First-principles data

Task: estimate the optB88-vdW result for Ba2NiPtO6 (space group P3m1) (remark: doubtful).
Answer: hole effective mass (harmonic mean over directions) 2.406 m₀

Task: estimate the LDA result for the (0 1 0) surface plane of α-PbO2 (d_slab = 11.9 Å) (remark: doubtful: it includes the strain energy of another functional's geometry).
Answer: γ_surf 1.34 J/m^2

Task: estimate the r²SCAN result for a neutral Ni vacancy (site 1 of 2) in MoPtNi2 (space group Pnma) (32-atom simulation cell).
Answer: electronic density of states near the Fermi level (within about 0.4 eV) 0.766 states/eV per atom

Q: What does r²SCAN give for Mo2STe3 (space group C2/m)?
A: The computed E_gap is 0.61 eV.

Q: What does r²SCAN give for a neutral La-on-Sr antisite in SrLaAsS (space group R3m) (28-atom cell)?
A: The average outward movement of the atoms coordinating the defect site is -0.070 Å and the maximum host-atom displacement is 0.079 Å.

Task: estimate the optB86b-vdW result for Sn substituting for Ge in Rh3Ge2 (space group P-3m1) (1 in 12) (remark: doubtful: it includes the strain energy of another functional's geometry).
Answer: substitutional energy 0.55 eV

Q: What does r2SCAN+rVV10 give for a two-dimensional (2D) nanosheet of H2P2ZrO6?
A: The electron affinity χ is 1.94 eV.

Task: estimate the GGA-PBEsol result for Ca2Pt2In3Sn (space group Cm).
Answer: E_form -0.75 eV per atom

Task: estimate the r²SCAN result for Sr4Pt2Cd6Al5Ga3 (space group Fmm2).
Answer: crystallographic density Dx 6.380 g/cm3, average nearest-neighbor distance ⟨dNN⟩ 2.799 Å, unit-cell edge length a 9.028 Å, lattice constant b 9.068 Å, cell length c 22.37 Å and Ga–neighbour distance averaged over the 4 closest atoms 2.742 Å

Task: estimate the PET-OMat-S (machine-learned potential) result for the (10-10) surface of MnNi5 (space group P-62m) (14.8 Å film).
Answer: γ_surf 2.46 J/m^2

Q: What does vdW-DF3-opt1 give for RhSb (space group Pnma) (remark: doubtful: it includes the strain energy of another functional's geometry)?
A: The E_form is -0.45 eV per atom.

Task: estimate the r²SCAN result for VIn15 (space group Fmm2) (pair arrangement: intermediate).
Answer: electronic density of states near the Fermi level (within about 0.4 eV) 0.473 states/eV per atom, spin polarization near the Fermi level 9.48 %, total magnetization of the cell 6.089 μB and maximum spin magnetic moment on a single atom 2.978 μB